crystal & space group & method & remark & result \\
\hline
Fe$_{5}$Mn & #10 & MACE-MPA-0 (machine-learned potential) & - & Hill-averaged shear modulus G$_{H}$ 83.86 GPa; Hill Young's modulus E$_{H}$ 210.7 GPa; isotropic Poisson ratio (VRH) 0.256; longitudinal wave speed c$_{L}$ in a polycrystal 5.659 km/s; transverse elastic wave velocity in the polycrystal 3.241 km/s; Debye temperature Θ$_{D}$ from the average sound velocity 473.8 K \\
Cu$_{2}$ScY & #123 & PET-MAD-S 1.6 (machine-learned potential) & - & Hill-averaged shear modulus G$_{H}$ 37.65 GPa; Hill Young's modulus E$_{H}$ 96.97 GPa; ΔH$_{mix}$ relative to YCu (Pm-3m) and ScCu (Pm-3m) 26.52 meV atom⁻¹ \\
Ge5Si4C3 & Cm & MACE-MPA-0 (machine-learned potential) & - & Hill-averaged shear modulus G$_{H}$ 42.94 GPa; Hill Young's modulus E$_{H}$ 113.0 GPa \\
antiperovskite SnCa$_{3}$O & - & MACE-MPA-0 (machine-learned potential) & - & Hill-averaged shear modulus G$_{H}$ 44.40 GPa; Hill Young's modulus E$_{H}$ 107.2 GPa; elastic stiffness coefficient c$_{11}$ 105.8 GPa; elastic stiffness coefficient c$_{12}$ 38.42 GPa; elastic stiffness coefficient c$_{44}$ 53.40 GPa; isotropic Poisson ratio (VRH) 0.207 \\
Cu$_{2}$PdPt & #12 & SevenNet-l3i5 (machine-learned potential) & - & Hill-averaged shear modulus G$_{H}$ 56.61 GPa; Hill Young's modulus E$_{H}$ 153.5 GPa; isotropic Poisson ratio (VRH) 0.356; longitudinal wave speed c$_{L}$ in a polycrystal 4.447 km/s; transverse elastic wave velocity in the polycrystal 2.102 km/s; Debye temperature Θ$_{D}$ from the average sound velocity 293.0 K \\
Ta$_{3}$Hf$_{2}$C$_{5}$ & #71 & PET-OMat-S (machine-learned potential) & - & Hill-averaged shear modulus G$_{H}$ 187.5 GPa; Hill Young's modulus E$_{H}$ 459.0 GPa \\
GaIn$_{3}$Sb$_{4}$ & #215 & DFT-PBE & doubtful & Hill-averaged shear modulus G$_{H}$ 14.84 GPa; Hill Young's modulus E$_{H}$ 39.42 GPa; Γ-point frequency of the computational cell's topmost phonon branch 176.4 cm-1; isotropic Poisson ratio (VRH) 0.329; H$_{V}$ (empirical estimate) 2.240 GPa; longitudinal wave speed c$_{L}$ in a polycrystal 3.291 km/s \\
Hg2SSe & P3m1 & PET-MAD-S 1.6 (machine-learned potential) & - & Hill-averaged shear modulus G$_{H}$ 14.20 GPa; Hill Young's modulus E$_{H}$ 38.91 GPa; elastic stiffness coefficient c$_{11}$ 68.67 GPa; elastic stiffness coefficient c$_{12}$ 42.44 GPa; elastic stiffness coefficient c$_{13}$ 35.99 GPa; elastic stiffness coefficient c$_{33}$ 82.88 GPa \\